DFT results

Task: estimate the r2SCAN meta-GGA result for the cesium gold iodide Cs5AuI4 (#139).
Answer: hole mass (harmonic mean over directions) 1.513 m_e

Q: What does HSE06 hybrid DFT give for the lanthanum platinum copper silicide LaPt2CuSi2 (#164) (remark: doubtful: it includes the strain energy of another functional's geometry)?
A: The formation energy is -0.9 eV per atom.